formula & symmetry & method & E_form [eV/atom] \\
\hline
Sn2Al4FeSc2 & I4/mmm & MACE-MPA-0 (machine-learned potential) & -0.45 \\